Calculated properties

pristine (001) facet of C54-type TiSi₂, surface Ti atom (bonded to 7 Si, and to Ga and C of the adsorbate; level with the adsorbate-free surface's top heavy atom) beside reacted GaMe3 (split into C2H6Ga (on Si and Ti) and CH3 (on Si and Ti)), coverage 0.64 per nm² | r2SCAN on r2SCAN+rVV10 geometries (remark: the thin slab distorts; the surface is metastable, as it has a lower form; other products may be lower) | ground-state q_Bader(Ti): 1.26 e | Bader charge of Ti with the core hole (hole charge included): 0.86 e
bare Ir(111), Ti atom (bonded to 4 F, and to Ir of the surface) of intact adsorbed TiF4, coverage 0.98 per nm² | r2SCAN on r2SCAN+rVV10 geometries | ground-state q_Bader(Ti): 2.17 e | Bader charge of Ti with the core hole (hole charge included): 1.85 e | adsorbate's uptake of Bader electrons in response to core ionisation (overstates the charge transfer): 1.09
amorphous InGaZnO4 with 6.9 OH per nm², Ti atom (in Cl3Ti; bonded to 3 Cl, and to 2 O of the surface) of the adsorbed product of the step O-H* + TiCl4 → O-TiCl3* + HCl, coverage 0.86 per nm² | r2SCAN on r2SCAN+rVV10 geometries (remark: one small patch, and a learned potential made the glass; the surface is metastable, as it has a lower form; the product may have lower forms) | ground-state q_Bader(Ti): 2.12 e
titanium interstitial in amorphous Ta₂N, relaxed from the largest voids, mean over sites | DFT (r2SCAN) (remark: a learned potential made the glass) | q_Bader(Ti) at the lowest-barrier saddle point: 1.30 e | volume assigned to titanium by Bader partitioning at the transition state of the lowest-activation-energy hop: 10.2 Å^3 | magnetic moment of Ti at the saddle point of the jump with the lowest migration barrier: 0.0 μB | nearest-neighbor distance of Ti at the saddle point of the lowest-barrier hop: 1.95 Å
TiN(111), with a full layer of O in the places of the next N, and H on one O in three, surface Ti atom (bonded to 3 O, and to 3 O of the adsorbate; 0.9 Å above the adsorbate-free surface's top heavy atom) beside intact adsorbed O3, coverage 1.08 per nm² | r2SCAN on r2SCAN+rVV10 geometries (remark: an idealized termination; at best metastable, as a reacted form is lower; a bond of the surface opens) | ground-state q_Bader(Ti): 2.20 e | Bader charge of Ti with the core hole (hole charge included): 1.85 e
TaC in Fm-3m, Ti migration by the interstitial mechanism | DFT (r2SCAN) | net atomic charge of Ti from Bader analysis, lowest-energy state: 1.19 e | magnetic moment of the titanium atom in the minimum-energy configuration: 0.0 μB | ΔV_rel (ground state): 22.6 Å^3 | minimum Ti-C distance in the ground state: 1.97 Å | minimum Ti-Ta distance in the ground state: 2.38 Å
zirconium nitride in Fm-3m, No. 225, titanium diffusion by exchange with a vacancy, on Zr's site, paired with a vacancy of Zr | DFT (r2SCAN) | net atomic charge of Ti from Bader analysis, lowest-energy state: 1.77 e | magnetic moment of the titanium atom in the minimum-energy configuration: 0.0 μB | ΔV_rel (ground state): -7.6 Å^3 | minimum Ti-N distance in the ground state: 2.19 Å
amorphous Al₂O₃ sandwiched between TiN(001) electrodes, Ti atom (bonded to 5 N at 2.03 to 2.19 Å and 1 O at 2.18 Å; in the electrode's outer plane) in a stack | DFT (r2SCAN) (remark: one small model of the interface; the stack has a lower, rebuilt form) | q_Bader(Ti) in the ground state: 1.92 e
amorphous Al₂O₃ with 7.2 OH groups/nm², Ti atom (bonded to 4 I, and to 2 O of the surface) of intact adsorbed TiI4, coverage 0.90 per nm² | r2SCAN on r2SCAN+rVV10 geometries (remark: one small patch, and a learned potential made the glass; the surface is metastable, as it has a lower form; partly dissociated, with a bond stretched by over 18%; a bond of the surface opens) | ground-state q_Bader(Ti): 1.92 e | Bader charge of Ti with the core hole (hole charge included): 1.59 e | adsorbate's uptake of Bader electrons in response to core ionisation (overstates the charge transfer): 0.36
tungsten disilicide in I4/mmm, No. 139, titanium diffusion by exchange with a vacancy, on W's site, paired with a vacancy of W | DFT (r2SCAN) | net atomic charge of Ti from Bader analysis, lowest-energy state: 1.18 e | magnetic moment of the titanium atom in the minimum-energy configuration: 0.0 μB | ΔV_rel (ground state): -1.9 Å^3 | minimum Ti-Si distance in the ground state: 2.58 Å | minimum Ti-W distance in the ground state: 3.21 Å
Ti adatom on freestanding N-doped divacancy graphene with 4 N atoms substituted at the vacancy edge, where it lands | r2SCAN+rVV10 | Ti Bader charge: 1.69 e | shortest Ti-N distance: 1.97 Å
titanium interstitial in amorphous MoN, relaxed from the largest voids, mean over sites | DFT (r2SCAN) (remark: a learned potential made the glass) | electrons lost by Ti at its resting site (Bader analysis): 1.78 e | Bader volume of Ti at its equilibrium site: 8.2 Å^3 | m_Ti at the local minimum: 0.0 μB | distance from Ti to its nearest neighbor at rest: 1.99 Å